DFT results

[r2SCAN on r2SCAN+rVV10 geometries] bare (111)-oriented aluminum surface, O atom (in O3Ru; bonded to Ru) of reacted RuO4 (split into O3Ru (on Al) and O (on Al)), 0.91 nm⁻² coverage (remark: other products may be lower): Bader charge on O in the ground state = -0.67 e, O Bader charge (core-hole state, incl. hole charge) = -0.54 e, increase in the adsorbate's Bader electron population with the core hole (an overestimate of the charge transfer) = 0.91
[r2SCAN-D4/SMD//B3LYP-D4] SiON wet-etch step in which H3PO4 and H3O⁺ jointly cleave the Si-N bond of the model cluster Si(OSiH3)3-NHSiH3 in water, 3 extra explicit H2O, [preassociated etchant] = 1 M, associative mechanism (remark: this method missed its lab check; ωB97M-V's Si-N barriers are far below those from measured etch rates): largest free energy barrier at 25 °C measured from the reactants or any preceding minimum = 46.3 kJ/mol, log10 of the pseudo-first-order Eyring rate constant per bond in s⁻¹ at 25 °C and 1 mol/L preassociated etchant = 4.7
[r2SCAN on HSE06 geometries] wurtzite aluminum nitride in P63mc, No. 186, calcium–germanium complex (CaAl–GeAl), charge +1, spin 1/2, about C1 symmetry, nucleus: N with 4 Al at 1.86 to 1.91 Å, 2.79 Å from the atom with the most spin (remark: in a test radical the isotropic part was over 25% off the all-electron value): ¹⁴N isotropic hyperfine coupling constant = 4.66 MHz, nitrogen-14 anisotropic hyperfine parameter (A∥ − a)/2 = 3.53 MHz
[DFT-HSE06] interstitial H atom near the interface of a SiO2 layer on Si(111), within amorphous SiO2, 5.2 Å off interface 1, attached to 1 H in charge state q = +1, to 1 H in charge state q = -1 (remark: one site in one model; its rebonding leaves an atom further out short of a bond; the defect moves or rebonds away from this site; this method missed its lab check): effective correlation energy U for defect charge q = 0 = 0.70 eV
[RPBE//r2SCAN+rVV10] pristine InP(110), reaction AsH2C(CH3)3(g) → AsHC(CH3)3* + H* (dissociative adsorption; AsHC(CH3)3 goes to the In atom and H to the P atom) at two top atoms that face each other across a trough (bare In and bare P), simulation cell of area 1.47 nm² (remark: r2SCAN+rVV10 missed its lab check on barriers): activation energy from the adsorbed state = 0.42 eV, transition state energy ETS referenced to the non-interacting reactants = 0.30 eV, barrier ΔE‡ to the back reaction = 0.31 eV
[DFT-PBEsol] Pt in Fm-3m, Mn on Pt's site at the 1/2⟨110⟩ 60° dislocation, Burgers vector 1/2⟨110⟩, line along ⟨110⟩, glide plane (111), one defect per 8.3 Å of line: distance between Mn and its closest neighboring atom at the core = 2.67 angstrom, Loewdin partial charge of the manganese atom at the dislocation core = 0.56 e, local magnetic moment of Mn at the dislocation core (Hirshfeld partitioning) = 3.49 Bohr magnetons, distance from the dislocation core center to the most stable site = 5.3 angstrom, excess Voronoi cell volume at its preferred segregation site in the solute-free core = -1.1 %
[harmonic transition-state theory on optB88-vdW//rev-vdW-DF2] elementary step MoCl4(ads) + SiI3(ads) → MoCl3(ads) + SiClI3(ads) on Si-terminated hexagonal MoSi2(10-11) (remark: the same calculation in rev-vdW-DF2 missed its lab check on barriers; the surface itself rearranges; a lower path, on which other bonds change too, may exist): log10 of the reverse reaction rate per site in s⁻¹ at unit coverages and 300 °C = 1.8
[ωB97M-V/SMD//B3LYP-D4] germanium–germanium bond cleavage of Ge(OGeH3)(GeH3)2–GeH3 by OH⁻ in water, modelling germanium under its native oxide, direct reaction in 1 M etchant without forming an adduct, 3 extra explicit solvent waters (remark: this method missed its lab check; a structure keeps a stray imaginary mode): ΔG of the intermediate vs. separated reactants (bond broken, new group bound to the center, 25 °C) = 55.3 kJ/mol